Simulation summary

CsCl-type ScPt / r2SCAN meta-GGA / interband contribution to ε2 at 0.5 eV 4.0 / interband contribution to ε2 at 0.75 eV 2.4 / interband contribution to ε2 at 1 eV 8.7 / interband contribution to ε2 at 1.25 eV 7.3 / interband contribution to ε2 at 1.5 eV 6.4 / interband contribution to ε2 at 2 eV 6.4
tetragonal BaCaSn3 [P4_2/mmc] / r2SCAN meta-GGA / interband contribution to ε2 at 0.5 eV 29 / interband contribution to ε2 at 0.75 eV 22 / interband contribution to ε2 at 1 eV 22 / interband contribution to ε2 at 1.25 eV 25 / interband contribution to ε2 at 1.5 eV 25 / interband contribution to ε2 at 2 eV 15
YbCu4Al8 [I4/mmm] / r2SCAN meta-GGA / interband contribution to ε2 at 0.5 eV 89 / interband contribution to ε2 at 0.75 eV 59 / interband contribution to ε2 at 1 eV 55 / interband contribution to ε2 at 1.25 eV 47 / interband contribution to ε2 at 1.5 eV 39 / interband contribution to ε2 at 2 eV 34
hexagonal LuCo6Ge6 [P6/mmm] / r2SCAN meta-GGA / interband contribution to ε2 at 3 eV 15 / interband contribution to ε2 at 5 eV 14
orthorhombic Ca2Pt2Ge [Fdd2] / r2SCAN meta-GGA / interband contribution to ε2 at 0.5 eV 59 / interband contribution to ε2 at 0.75 eV 40 / interband contribution to ε2 at 1 eV 36 / interband contribution to ε2 at 1.25 eV 25 / interband contribution to ε2 at 1.5 eV 19 / interband contribution to ε2 at 2 eV 13
orthorhombic Ba3Si4 [Immm] / r2SCAN meta-GGA / interband contribution to ε2 at 0.5 eV 24 / interband contribution to ε2 at 0.75 eV 24 / interband contribution to ε2 at 1 eV 22 / interband contribution to ε2 at 1.25 eV 12 / interband contribution to ε2 at 1.5 eV 8.4 / interband contribution to ε2 at 2 eV 6.7
tetragonal MgAu5Al [P4/mmm] / r2SCAN meta-GGA / interband contribution to ε2 at 0.5 eV 83 / interband contribution to ε2 at 0.75 eV 71 / interband contribution to ε2 at 1 eV 31 / interband contribution to ε2 at 1.25 eV 23 / interband contribution to ε2 at 1.5 eV 20 / interband contribution to ε2 at 2 eV 9.4
trigonal Mg2Ga7 [P-31m] / r2SCAN meta-GGA / interband contribution to ε2 at 0.5 eV 90 / interband contribution to ε2 at 0.75 eV 85 / interband contribution to ε2 at 1 eV 62 / interband contribution to ε2 at 1.25 eV 51 / interband contribution to ε2 at 1.5 eV 50 / interband contribution to ε2 at 2 eV 29
trigonal Zr8Sn2C3N3 [P-3m1] / r2SCAN meta-GGA / interband contribution to ε2 at 3 eV 12 / interband contribution to ε2 at 5 eV 8.2
monoclinic Ba3Pd4Zn2 [C2/m] / r2SCAN meta-GGA / interband contribution to ε2 at 0.5 eV 60 / interband contribution to ε2 at 0.75 eV 35 / interband contribution to ε2 at 1 eV 23 / interband contribution to ε2 at 1.25 eV 19 / interband contribution to ε2 at 1.5 eV 13 / interband contribution to ε2 at 2 eV 9.7
tetragonal Sc2RuZn [P4/mmm] / r2SCAN meta-GGA / interband contribution to ε2 at 3 eV 12 / interband contribution to ε2 at 5 eV 11
Y5PdCu4 [P4/mmm] / r2SCAN meta-GGA / interband contribution to ε2 at 3 eV 6.2 / interband contribution to ε2 at 5 eV 8.8
tetragonal Mg8PdIn2 [I4/mmm] / r2SCAN meta-GGA / interband contribution to ε2 at 3 eV 6.9 / interband contribution to ε2 at 5 eV 1.5
Mg2PtCu [Fm-3m] / r2SCAN meta-GGA / interband contribution to ε2 at 0.5 eV 38 / interband contribution to ε2 at 0.75 eV 43 / interband contribution to ε2 at 1 eV 35 / interband contribution to ε2 at 1.25 eV 21 / interband contribution to ε2 at 1.5 eV 9.4 / interband contribution to ε2 at 2 eV 7.9
orthorhombic CaAg2Ga5 [Immm] / r2SCAN meta-GGA / interband contribution to ε2 at 3 eV 12 / interband contribution to ε2 at 5 eV 4.0
rhombohedral In2Ga3 [R-3m] / r2SCAN meta-GGA / interband contribution to ε2 at 3 eV 5.2 / interband contribution to ε2 at 5 eV 1.1
Mg3WRh4 [P4/mmm] / r2SCAN meta-GGA / interband contribution to ε2 at 0.5 eV 76 / interband contribution to ε2 at 0.75 eV 37 / interband contribution to ε2 at 1 eV 33 / interband contribution to ε2 at 1.25 eV 33 / interband contribution to ε2 at 1.5 eV 24 / interband contribution to ε2 at 2 eV 17
monoclinic Ni2RhSi2 [C2/m] / r2SCAN meta-GGA / interband contribution to ε2 at 0.5 eV 45 / interband contribution to ε2 at 0.75 eV 34 / interband contribution to ε2 at 1 eV 35 / interband contribution to ε2 at 1.25 eV 25 / interband contribution to ε2 at 1.5 eV 20 / interband contribution to ε2 at 2 eV 18
trigonal TaWC [P3m1] / r2SCAN meta-GGA / interband contribution to ε2 at 3 eV 17 / interband contribution to ε2 at 5 eV 13
orthorhombic Ba2PdSi3 [Fmmm] / r2SCAN meta-GGA / interband contribution to ε2 at 3 eV 13 / interband contribution to ε2 at 5 eV 6.2
Zr3PdPt2Zn2Al [Amm2] / r2SCAN meta-GGA / interband contribution to ε2 at 0.5 eV 63 / interband contribution to ε2 at 0.75 eV 39 / interband contribution to ε2 at 1 eV 21 / interband contribution to ε2 at 1.25 eV 21 / interband contribution to ε2 at 1.5 eV 22 / interband contribution to ε2 at 2 eV 29
orthorhombic NbGa2 [Pnma] / r2SCAN meta-GGA / interband contribution to ε2 at 3 eV 17 / interband contribution to ε2 at 5 eV 15
orthorhombic Mg2InN [Cmcm] / r2SCAN meta-GGA / interband contribution to ε2 at 0.5 eV 1.7 / interband contribution to ε2 at 0.75 eV 7.0 / interband contribution to ε2 at 1 eV 42 / interband contribution to ε2 at 1.25 eV 19 / interband contribution to ε2 at 1.5 eV 11 / interband contribution to ε2 at 2 eV 14
orthorhombic RhPdZnIn [Pmmm] / r2SCAN meta-GGA / interband contribution to ε2 at 0.5 eV 59 / interband contribution to ε2 at 0.75 eV 41 / interband contribution to ε2 at 1 eV 27 / interband contribution to ε2 at 1.25 eV 21 / interband contribution to ε2 at 1.5 eV 19 / interband contribution to ε2 at 2 eV 16